First-principles data

When Pt5Al2Ge (Pbam) is calculated with r2SCAN, the ε2 at 3 eV excluding the intraband (Drude) term is 14 and the ε2 at 5 eV excluding the intraband (Drude) term is 7.7.

We ran r2SCAN on rhombohedral Al12 Ba1 Ni6 (R-3m) and found that its ε2 at 0.5 eV excluding the intraband (Drude) term is 91, its ε2 at 0.75 eV excluding the intraband (Drude) term is 53, its ε2 at 1 eV excluding the intraband (Drude) term is 36, its ε2 at 1.25 eV excluding the intraband (Drude) term is 31, its ε2 at 1.5 eV excluding the intraband (Drude) term is 29 and its ε2 at 2 eV excluding the intraband (Drude) term is 27.

When Y2Zn17 (R-3m) is calculated with r2SCAN, the ε2 at 3 eV excluding the intraband (Drude) term is 22 and the ε2 at 5 eV excluding the intraband (Drude) term is 5.3.

When La2ZrPt3Ge4 (P-4m2) is calculated with r2SCAN, the ε2 at 3 eV excluding the intraband (Drude) term is 11 and the ε2 at 5 eV excluding the intraband (Drude) term is 9.0.

When monoclinic In1 Sb2 Te1 (C2/m) is calculated with r2SCAN+rVV10, the ε2 at 3 eV excluding the intraband (Drude) term is 11 and the ε2 at 5 eV excluding the intraband (Drude) term is 3.7.

We ran r2SCAN on Ti4IrS8 (C2/m) and found that its ε2 at 3 eV excluding the intraband (Drude) term is 8.9 and its ε2 at 5 eV excluding the intraband (Drude) term is 8.7.

When orthorhombic Hf1 P4 Sc3 (Cmmm) is calculated with r2SCAN, the ε2 at 0.5 eV excluding the intraband (Drude) term is 3.4, the ε2 at 0.75 eV excluding the intraband (Drude) term is 4.4, the ε2 at 1 eV excluding the intraband (Drude) term is 6.8, the ε2 at 1.25 eV excluding the intraband (Drude) term is 8.4, the ε2 at 1.5 eV excluding the intraband (Drude) term is 8.1 and the ε2 at 2 eV excluding the intraband (Drude) term is 9.3.

When monoclinic Ge3 Mg2 Y2 (C2/m) is calculated with r2SCAN, the ε2 at 0.5 eV excluding the intraband (Drude) term is 29, the ε2 at 0.75 eV excluding the intraband (Drude) term is 18, the ε2 at 1 eV excluding the intraband (Drude) term is 16, the ε2 at 1.25 eV excluding the intraband (Drude) term is 17, the ε2 at 1.5 eV excluding the intraband (Drude) term is 15 and the ε2 at 2 eV excluding the intraband (Drude) term is 17.